Computed values

Within r2SCAN, Y5Hf (Cmmm) is found to have a nearest-neighbour Y–Hf distance of 3.43 Å and a shortest Y–Y bond length of 3.44 Å.

Within r2SCAN shifted to the HSE06 gap, low-pressure Mg3BN3 is found to have a long-wavelength index of refraction of 1.93, a high-frequency relative permittivity of 3.71, a real part of the complex refractive index at 589 nm of 1.98, a long-wavelength refractive-index anisotropy of 0.240, a birefringence (λ = 589 nm) of 0.251 and a threshold energy for direct absorption of 1 per micrometer of 2.65 eV.